* Ta2Rh3 (I4/mmm, tetragonal): GGA-PBEsol average volume per atom 15.4 Å^3/atom
* Li2CdSiTe4 (P1, triclinic): GGA-PBEsol ρ_calc 4.705 g/cm^3, average nearest-neighbor distance 2.603 Å, cell parameter a 6.802 Å, b-axis lattice constant 6.910 Å, cell parameter along the c axis 10.02 Å, average distance from the Cd site to its 3 nearest neighbors 2.806 Å
* CoPd2PtTe6 (R-3, rhombohedral), at p = 1 GPa: MACE-MPA-0 (machine-learned potential) average volume per atom 23.3 Å^3/atom
* CsRbIrCl4Br2 (I-4m2, tetragonal), biaxial ε∥ = +3.6%, (001) plane: r²SCAN net magnetization 0.11 μB/atom
* NbCoSe2 (P-4m2), +2.4% biaxial strain in the (001) plane: LDA calculated E_gap 0.00 eV
* MgTa4InC2 (P-6m2, hexagonal), in the unit cell of MgZr4InC2: r²SCAN electronic density of states near the Fermi level (within about 0.2 eV) 0.433 states/eV per atom
* SiGe7 (P-4m2, tetragonal): r²SCAN ρ_calc 4.965 g/cm^3, average nearest-neighbor distance 2.437 Å, cell parameter a 3.989 Å, cell parameter along the c axis 11.28 Å, average distance from the Si site to its 4 nearest neighbors 2.416 Å
* Cd2SeTe (P3m1, trigonal): GGA-PBEsol average volume per atom 31.2 Å^3/atom